First-principles data

Compound  Symmetry  Method  Cell volume per atom [Å³ per atom]
Ga3AlAs2PSb  Pm, no. 6  PW91  24
CdZn4Se5  I-4m2, no. 119  MACE-MPA-0 (machine-learned potential)  25